Computed values

Within PET-OMat-S (machine-learned potential), VPdAu (space group Pmmm) (+1% uniaxial strain along [001]) is found to have a V/N of 15.3 Å³/atom. MnFeCo6 (space group Pmmm) was studied in r²SCAN (remark: doubtful), where its V/N equals 11.3 Å³/atom. Within PBEsol, Mn$_{4}$Fe$_{2}$AlGa (space group Pmmm) is found to have a V/N of 11.6 Å³/atom. Within r²SCAN, Ti4Ir2Co4NiPtAl4 (space group I-42m) (+2% uniaxial strain along [001]) is found to have a V/N of 13.5 Å³/atom. Pd$_{3}$ZnO$_{6}$ (space group Cmmm) was studied in HSE06, where its V/N equals 10.8 Å³/atom. Zn$_{5}$SeTe$_{4}$ (space group Cm) (+3% axial strain in the [001] direction) was studied in r²SCAN, where its V/N equals 27.8 Å³/atom. Mg$_{2}$Zn$_{3}$SSe$_{4}$ (space group R3m) was studied in PET-OMat-S (machine-learned potential), where its V/N equals 24.2 Å³/atom. Ta$_{3}$NbO$_{10}$ (space group Cm) (ε$_{biax}$ = +1.6% in the (001) plane) was studied in HSE06, where its V/N equals 14.0 Å³/atom. In$_{3}$AlNSb$_{3}$ (space group P3m1) was studied in MS-B86bl, where its V/N equals 28.9 Å³/atom. Within LDA, Ti$_{6}$GeSb (space group Pm$\bar{3}$) is found to have a V/N of 15.8 Å³/atom. Within HSE06+D3(BJ), Bi$_{3}$S$_{4}$ (space group R$\bar{3}$m) (ε$_{biax}$ = +1.6% in the (0001) plane) is found to have a V/N of 25.0 Å³/atom. Within HSE06, Pt$_{2}$PbSn (space group Fdd2) is found to have a V/N of 21.1 Å³/atom.